Computed values

Q: What does r2SCAN+rVV10 give for the reaction MoCl5 → MoCl4* + Cl* at a full inhibitor layer of trichloro(propyl)silane (bound by Si(nPr)Cl3 + H* → SiC3H7Cl2* + HCl; 2.7 per nm²) on amorphous Al2O3 with 7.2 OH per nm² (1.11 nm² cell) (remark: not checked against measurements; from a constrained structure, not a true saddle; one patch of a glass that a learned potential made; the slab has a lower form)?
A: The TS energy relative to separated reactants is 0.67 eV, the activation barrier from the adsorbed state is 1.50 eV and the ΔETS, inhibited minus uninhibited surface, each at its best site is 2.43 eV.

Task: estimate the rev-vdW-DF2//r2SCAN+rVV10 result for the reaction MoO2Cl2 → MoO2Cl* + Cl* at a full inhibitor layer of hexamethyldisilazane (bound by SiMe3(NHSiMe3) → Si2C6H18N* + ½ H2; 1.7 per nm²), less one molecule per cell, on TiN (100), bare (1.78 nm² supercell) (remark: not checked against measurements; its electronic state is in doubt).
Answer: TS energy relative to separated reactants -3.54 eV, activation barrier from the adsorbed state 0.78 eV, ΔETS, inhibited minus uninhibited surface, each at its best site -0.28 eV and reaction energy with the products still adsorbed, referenced to the separated reactants -3.85 eV